First-principles data

We ran GFN1-xTB (tight binding) on Ge2Si (P3m1) (+0.75% uniaxial strain along [11-20]) and found that its volume is 23.6 Å³/atom.